Computed values

WTaS2Se2 (space group #156) by r2SCAN+D3(BJ) → a-axis lattice constant 3.307 angstrom, c-axis lattice parameter 25.31 angstrom, D_calc 8.129 g/cm³, avg. NN distance rNN 2.489 angstrom
Hf2Au3Ga3 (space group Amm2), -1.6% uniaxial strain along [001] by PBEsol → a-axis lattice constant 4.646 angstrom, b 5.994 angstrom, c-axis lattice parameter 9.826 angstrom, D_calc 14.04 g/cm³, avg. NN distance rNN 2.812 angstrom, minimum first-shell coordination distance d_min of Ga 2.805 angstrom
ordered Mg0.5Zn0.5Te (space group #156) by PBEsol → a-axis lattice constant 4.393 angstrom, c-axis lattice parameter 7.295 angstrom, D_calc 4.697 g/cm³, avg. NN distance rNN 2.667 angstrom
OsSr2NaS6 (space group #225) by PBEsol → a-axis lattice constant 9.590 angstrom, D_calc 4.374 g/cm³, avg. NN distance rNN 2.540 angstrom
NbPb2ScO6 (space group #123) by r2SCAN → a-axis lattice constant 4.062 angstrom, c-axis lattice parameter 8.172 angstrom, D_calc 7.982 g/cm³, avg. NN distance rNN 2.145 angstrom
Hf4CN3 (space group #65) by PBEsol → a-axis lattice constant 6.393 angstrom, b 9.036 angstrom, c-axis lattice parameter 3.199 angstrom, D_calc 13.80 g/cm³, avg. NN distance rNN 2.252 angstrom, minimum first-shell coordination distance d_min of Hf 2.242 angstrom
Sr2ScNbO6 (space group I4/m) by r2SCAN → a-axis lattice constant 5.674 angstrom, c-axis lattice parameter 8.172 angstrom, D_calc 5.165 g/cm³, avg. NN distance rNN 2.123 angstrom, minimum first-shell coordination distance d_min of Sr 2.611 angstrom, longest Sr–X distance (X = first-shell neighbor) 2.837 angstrom
AgLiSe (space group #129), (001) in-plane biaxial strain of -2% by PBEsol → a-axis lattice constant 3.903 angstrom